RhAs [Pnma] was studied in r2SCAN+rVV10, where its net spin moment equals 0.00 Bohr magnetons per atom. Within hybrid DFT (HSE06), Ag2InAlSe2S2 [C2] is found to have a net spin moment of 0.00 Bohr magnetons per atom. the rhodium antimonide Rh3Sb [Pmmn, orthorhombic] was studied in DFT (r2SCAN) (remark: the magnetic order is undecided), where its net spin moment equals 0.18 Bohr magnetons per atom. the mercury beryllium selenide Hg3BeSe4 [P-43m, cubic] was studied in DFT (r2SCAN), where its net spin moment equals 0.00 Bohr magnetons per atom. the Ba-Au-Sn compound Ba3Au2Sn3 [Cmcm, orthorhombic] was studied in DFT (r2SCAN), where its net spin moment equals 0.00 Bohr magnetons per atom. In1 Sb1 Te4 [C2/m, monoclinic] was studied in vdW-DF-cx, where its net spin moment equals 0.00 Bohr magnetons per atom. the platinum tin germanide Pt7SnGe2 [I4/mmm, tetragonal] was studied in DFT (r2SCAN), where its net spin moment equals 0.00 Bohr magnetons per atom. Within hybrid DFT (HSE06), In1 P1 S1 Zn1 [R3m, rhombohedral] is found to have a net spin moment of 0.00 Bohr magnetons per atom.